Calculated properties

At the r2SCAN+rVV10 with HSE06 band edges level, Re_Mo in MoS₂ (P6₃/mmc, no. 194) (remark: further charges may be stable; The perfect crystal gains by a distortion that a defect or a carrier set off in another calculation, so it is probably unstable at 0 K, and these numbers are for the undistorted form) shows a no. of unpaired electrons for defect charge +1 of 0.00 and a no. of unpaired electrons for defect charge 0 of 1.

At the r2SCAN with HSE06 band edges level, Ca_Hf in Ca₆HfO₈ (Fm-3m, no. 225) (remark: further charges may be stable) shows a no. of unpaired electrons for defect charge -1 of 1 and a no. of unpaired electrons for defect charge -2 of 0.00.

At the r2SCAN with HSE06 band edges level, V_C in Sr₃Co(CN)₃ (P6₃/m, no. 176) shows a no. of unpaired electrons for defect charge +1 of 1, a no. of unpaired electrons for defect charge -1 of 1 and a no. of unpaired electrons for defect charge -2 of 0.00.

According to r2SCAN+rVV10 with HSE06 band edges, Se_P in BaP₃ (C2/m, no. 12) (Wyckoff 8j, x = 0.08, y = 0.27, z = 0.71) has a no. of unpaired electrons for defect charge +1 of 0.00, a no. of unpaired electrons for defect charge 0 of 1 and a no. of unpaired electrons for defect charge -1 of 0.00.